Crystal & Space group & System & Theory & Remark & Result \\
\hline
cubic CoSi$_{2}$ & Fm$\bar{3}$m, no. 225 & F$_\text{i}$ migration, at the highest saddle for diffusion in three dimensions, F next to 1 Si and 1 Co & r2SCAN & - & lower F vibrational frequency ħω normal to the jump path in a rigid host lattice 35 meV; higher F vibrational frequency ħω normal to the jump path in a rigid host lattice 70 meV \\
amorphous multicomponent oxide with In, Ga and Zn cations in a mole ratio of 1:3:6 & - & O atom (of a hydroxyl; neighbours Ga at 1.89 Å (which has 4 O), Zn at 2.14 Å (5 O), In at 2.27 Å (5 O); H at 1.005 and 2.28 Å; 1.0 Å from the defect) at two interstitial H from a split H2 (charge 0; as one H on metal and a hydroxyl; the metals nearest to either H are Zn at 1.7 Å, Zn at 1.8 Å, Ga at 2.3 Å, Zn at 2.5 Å and In at 2.7 Å) & LAK on r2SCAN geometries & such values missed their lab check; a learned potential made the glass; the sign means little, as η is near 1 & nuclear quadrupole coupling constant C_Q of ¹⁷O 3.96 MHz; EFG asymmetry parameter η 0.99 \\
amorphous SiO$_{2}$ surface with an F coverage of 4.1 nm⁻² & - & ligand transfer F* + Al(C2H5)3 → C2H5* + AlF(C2H5)2, which hands C2H5 to a top Si atom (originally bonded to 3 O and 1 F), 1.45 nm² cell & transition-state theory on ωB97M-V//r2SCAN+rVV10 with a CCSD(T) cluster correction & r2SCAN+rVV10 missed its lab check on barriers; a higher saddle may lie on the way; one patch of a glass that a learned potential made; the surface is metastable, as it has a lower form & log10 of the first-order rate constant in s⁻¹ for reaction of the adsorbed reactant at 150 °C -1.0; log10 of the first-order rate constant in s⁻¹ for reaction of the adsorbed reactant at 250 °C 1.5; log10 of the first-order rate constant in s⁻¹ for reaction of the adsorbed reactant at 350 °C 3.2 \\
N_O with an additional H near the a-SiO$_{2}$/a-InGaZnO$_{4}$ interface, model 2 & - & 1.8 Å into the amorphous SiO2 from interface 1 & HSE06 & one site in one model; a metastable level; the passivant doesn't stay bonded at the defect; includes a wider rearrangement of the stack; an unsure charge correction; its depth differs with its charge; this method missed its lab check & (+4/+3) charge transition level above the VBM of amorphous InGaZnO$_{4}$ 1.17 eV \\
zinc-blende GeSi & F-43m & Co on Ge's site, ordered model, neutral, 1 unpaired electron & r2SCAN + T-matrix and Boltzmann transport & this method missed its lab check; leaves out scattering by the defect's spin or reorientation; rough, as its electronic state depends on the k-points; the real, disordered material conducts heat much less well & defect concentration at which κ$_{latt}$(300 K) is 10% below its defect-free value 6.1e+17 cm^-3; defect concentration at which κ$_{latt}$(300 K) is 50% below its defect-free value 1.9e+19 cm^-3 \\
tetragonal Al$_{3}$Ti & I4/mmm, no. 139 & randomly placed Ti atoms on Al sites, D022 structure, 12.0 per 100 lattice sites, or 16% of the Al sites, begun with parallel moments, atoms at rest, averaged over directions, two spin channels in parallel & PBEsol + Kubo-Greenwood & spin mixing could raise it; from only two cells; relaxed without spin & residual resistivity ρ$_{0}$ 176 μΩ-cm; residual resistivity per unit defect concentration 15 μΩ cm per % of sites \\
non-crystalline In-Ga oxide of metal composition In:Ga = 3:1 & - & O atom (bonded to 1 In and 2 Ga; to 2 In and 2 Ga without the defect; 3.27 Å from the defect) at an O vacancy (charge +2; the missing O was bonded to 3 In and 1 Ga; nearest metals In at 1.9 Å, In at 2.2 Å, Ga at 2.4 Å, In at 2.6 Å and In at 3.3 Å) & LAK on r2SCAN geometries & such values missed their lab check; a learned potential made the glass & nuclear quadrupole coupling constant C_Q of ¹⁷O 2.60 MHz \\
nitrogen on the oxygen site near the interface of a-Al$_{2}$O$_{3}$ on a-InGaZn$_{4}$O$_{7}$ & - & 1.0 Å into the amorphous InGaZn4O7 from interface 1, at a site bonded to 1 Al + 2 Ga + 1 Zn & TASK & one site in one model; a metastable level in HSE06; the glass itself may hold the carrier; includes a wider rearrangement of the stack; the same calculation in HSE06 missed its lab check & (+3/+2) charge transition level above the VBM of amorphous InGaZn$_{4}$O$_{7}$ 0.46 eV; (+2/+1) charge transition level above the VBM of amorphous InGaZn$_{4}$O$_{7}$ 0.84 eV; (+2/0) charge transition level above the VBM of amorphous InGaZn$_{4}$O$_{7}$ 0.25 eV \\
zinc-blende SeZn & F$\bar{4}$3m, no. 216 & Se-on-Zn antisite, charge 0, atom: Se with 3 Se at 2.56 Å, part of the defect & r2SCAN & - & Se Bader charge q (ground state) 0.11 e; change in Se Bader charge relative to the perfect crystal 0.91 e \\
amorphous Ga$_{2}$O$_{3}$ (a-Ga$_{2}$O$_{3}$) & - & O atom (bonded to 3 Ga; 3.88 Å from the defect) at an O vacancy (charge +2; the missing O was bonded to 3 Ga; nearest metals Ga at 2.4 Å, Ga at 2.7 Å, Ga at 2.8 Å, Ga at 3.0 Å and Ga at 3.0 Å) & LAK on r2SCAN geometries & such values missed their lab check; a learned potential made the glass & nuclear quadrupole coupling constant C_Q of ¹⁷O 4.13 MHz \\
non-crystalline In-Ga oxide of metal composition In:Ga = 2:1 & - & O atom (neighbours Ga at 1.98 Å (which has 5 O), In at 2.08 Å (5 O), In at 2.16 Å (6 O)), defect-free, quenched sample 4, 1 eV broadening, energy scale calibrated to ZnO's measured peak & r2SCAN with half a core hole & such values missed their lab check; a learned potential made the glass & O K-edge XANES onset energy at σ = 0.25 Mb 531.64 eV; spectral centroid E$_{c}$ of the oxygen K-edge absorption in the range 528 to 548 eV 538.61 eV; 1st peak energy in O K-XANES (of 2 peaks) 534.2 eV; energy of the 2nd of 2 maxima in the oxygen K-edge X-ray absorption spectrum 539.3 eV \\
amorphous multicomponent oxide with In, Ga and Zn cations in a mole ratio of 5:1:6 & - & O atom (bonded to 2 In, 1 Ga and 1 Zn; 2.40 Å from the defect) at an O vacancy holding one H (charge -1; as H on metal; the missing O was bonded to 3 In and 1 Ga; nearest metals In at 2.2 Å, In at 2.6 Å, Ga at 2.7 Å, In at 2.8 Å and In at 3.3 Å) & r2SCAN & such values missed their lab check; a learned potential made the glass; it may ionize in a larger cell; metals trap two of the electrons, and in HSE06 such forms are almost never as stable as charge +1 & nuclear quadrupole coupling constant C_Q of ¹⁷O -3.50 MHz; EFG asymmetry parameter η 0.34 \\